Simulation summary

compound; symmetry; case; functional; remark; result
silicon-II; -; -; LDA; -; "density of electronic states g(E) within roughly 0.2 eV on either side of the Fermi level 0.362 states/eV per atom; mean Fermi speed 12.46 10⁵ m/s"
CoNiGeSi(0 1 0) surface; #31; 5.3 Å thin film; GGA-PBEsol; -; density of electronic states g(E) within roughly 0.2 eV on either side of the Fermi level 1.066 states/eV per atom
NaYAgIn; -; (110)-oriented slab, t ≈ 8 Å, outermost In atoms replaced with Tl; GGA-PBEsol; -; density of electronic states g(E) within roughly 0.2 eV on either side of the Fermi level 0.816 states/eV per atom
LiMnS2(11-20) surface; #166; 3.5 Å thin film; GGA-PBE; not the ground state; "density of electronic states g(E) within roughly 0.2 eV on either side of the Fermi level 0.271 states/eV per atom; spin polarization near the Fermi level 99.95 %; maximum site-projected spin moment 3.509 μB"
WRh3(0001) surface; #194; 6.5 Å thin film; BLYP; -; density of electronic states g(E) within roughly 0.2 eV on either side of the Fermi level 1.389 states/eV per atom
HfTiS2Se2; #6; free-standing 2D crystal, 2-layer; PBE+D3(BJ); doubtful; density of electronic states g(E) within roughly 0.2 eV on either side of the Fermi level 0.089 states/eV per atom
TiAl; P-6m2; (11-20) surface, 8.6 Å film; r²SCAN; -; density of electronic states g(E) within roughly 0.2 eV on either side of the Fermi level 0.783 states/eV per atom
In2SbBi; #99; free-standing 2D crystal, 2-layer; r²SCAN; doubtful; density of electronic states g(E) within roughly 0.2 eV on either side of the Fermi level 0.240 states/eV per atom
AgAl3(0 0 1) surface; #12; 14.4 Å thin film; LDA; doubtful: the k-mesh, or the interpolation on it, may be too coarse; density of electronic states g(E) within roughly 0.2 eV on either side of the Fermi level 0.343 states/eV per atom
ZrTiSe2Te2; #6; free-standing 2D crystal, 3-layer; optB86b-vdW; doubtful; density of electronic states g(E) within roughly 0.2 eV on either side of the Fermi level 0.292 states/eV per atom
TiIrSi2(0 1 0) surface; #11; 6.0 Å thin film; GGA-PBE; -; density of electronic states g(E) within roughly 0.2 eV on either side of the Fermi level 0.669 states/eV per atom
Zr2Fe; I4/mcm; (101) surface, 4.2 Å film; LDA; -; density of electronic states g(E) within roughly 0.2 eV on either side of the Fermi level 1.273 states/eV per atom